| crystal | space group | case | functional | result |
|---|---|---|---|---|
| FeRu$_2$Ta | Fm$\bar{3}$m, no. 225 | (110) face, slab thickness = 6.5 Å | PBEsol+DMFT | highest long-lived on-site d-electron moment in the paramagnetic (PM) phase 2.724 μ_B; largest instantaneous d-shell magnetic moment 2.919 μ_B |
| CuMgP | P6$_3$mc, no. 186 | (10$\bar{1}$0) face, slab thickness = 6.8 Å | PBEsol | VBM depth below vacuum 4.44 eV |